DFT results

formula  space group  theory  remark  enthalpy of mixing ΔH_mix from the P3m1 end members AlBN2 and AlBP2 [meV per atom]
Al2B2P3N  P3m1  GGA-PBE  doubtful: the cell and its end members may not have kept one structure  -18.04